According to r2SCAN meta-GGA, the (121) Cu4 Pt1 surface (space group I4/m) (top layer Cu4 Pt1, then Cu4 Pt1) has a work function φ of 4.98 eV. According to r2SCAN+rVV10, the (021) Nb1 Se5 surface (space group Cmcm) (top layer half a layer of Se, then half a layer of Se and Se) has a work function φ of 4.68 eV. At the r2SCAN meta-GGA level, the (001) N2 Ta1 Ti1 surface (space group P4/mmm) (top layer TaN, then TiN) shows a work function φ of 2.82 eV. At the r2SCAN meta-GGA level, the (10-10) Ga3 Ge2 Ir1 Sc3 surface (space group P-62m) (top layer Sc, then Ge) shows a work function φ of 3.60 eV. According to r2SCAN meta-GGA, the (101) Fe6 Ga6 Hf1 surface (space group Immm) (top layer Ga, then Ga and 4 Fe) has a work function φ of 4.42 eV. According to r2SCAN meta-GGA, the (001) Mg1 O6 Pd2 Pt1 surface (space group Cmmm) (top layer MgPtO4, then Pd2O2) has a work function φ of 5.95 eV. At the r2SCAN meta-GGA level, the (102) Magnéli phase V6O11 surface (top layer half a layer of O, then half a layer of O and 2 O) shows a work function φ of 4.96 eV. According to r2SCAN meta-GGA, the (001) Ir1 S1 Zr3 surface (space group Cmcm) (top layer half a layer of S, then Zr) has a work function φ of 3.75 eV. At the r2SCAN meta-GGA level, the (100) surface of Ti3TaN (space group Pm-3m) (ending in Ti2N over TiTa) shows a work function φ of 3.54 eV. At the r2SCAN meta-GGA level, the (110) quadruple perovskite BiMn7O12 surface (space group Cm) (top layer 2 O, then O) shows a work function φ of 5.36 eV. According to r2SCAN meta-GGA, the (011) B1 Hf3 N2 surface (space group Immm) (top layer Hf, then B) has a work function φ of 3.11 eV. According to r2SCAN meta-GGA, the (001) La1 Pt1 Sr2 surface (space group P4/nmm) (top layer Sr, then Sr and Pt) has a work function φ of 2.51 eV.